Computed values

[rev-vdW-DF2] SiCl3F on Si-terminated ZrSi2(021) (cell axes c < a < b): F-Si bond length within the adsorbate = 1.59 Å, Si-Cl bond length within the adsorbate = 2.03 Å